Computed values

Calculations on LiNbO$_{2}$ (space group R3m, rhombohedral) with DFT-r2SCAN yield a mean on site force constant (Li) of 49 N/m, a mean on site force constant (Nb) of 555 N/m and a mean on site force constant (O) of 214 N/m.

Calculations on Pt$_{2}$Al (space group Pnma, orthorhombic) with DFT-r2SCAN yield a mean on site force constant (Pt) of 160 N/m and a mean on site force constant (Al) of 130 N/m.

With r2SCAN+U, we obtain for Rb$_{2}$Ni(H$_{2}$P$_{2}$O$_{7}$)$_{2}$·2H$_{2}$O (space group P$\bar{1}$, triclinic) a mean on site force constant (Rb) of 31 N/m, a mean on site force constant (Ni) of 205 N/m, a mean on site force constant (H) of 220 N/m, a mean on site force constant (P) of 1044 N/m and a mean on site force constant (O) of 415 N/m.

With DFT-r2SCAN, we obtain for inverse spinel MgGa$_{2}$O$_{4}$ (space group Imma, orthorhombic) a mean on site force constant (Mg) of 222 N/m, a mean on site force constant (Ga) of 307 N/m and a mean on site force constant (O) of 242 N/m.